Q: What does DFT-LDA give for intermetallic SrYAu2Cu2 (space group P-3m1, trigonal)?
A: The ΔEf is -0.49 eV per atom.